First-principles data

DFT (r2SCAN) predicts that InGa3Al3As7 (R3m, rhombohedral) has a ΔEf of -0.5 eV atom⁻¹. LDA (VWN) predicts that cubic Mn2RuSn (F-43m, cubic) has a magnetic moment of 1.7 μB/atom. PET-OMat-S (machine-learned potential) gives GaAl2As2Sb (I-4m2, tetragonal) (remark: without LO-TO splitting) a maximum zone-center phonon frequency (no LO-TO splitting) of 353 cm-1. MACE-MPA-0+D3(BJ) (machine-learned potential) predicts that CsRbGeBr4 (I4mm) has an isotropic shear modulus μ (Hill approximation) of 7.30 GPa, a VRH-averaged elastic modulus E of 19.06 GPa, a C11 of 38.79 GPa, a C12 of 5.05 GPa, a C13 of 6.53 GPa and a C33 of 33.38 GPa.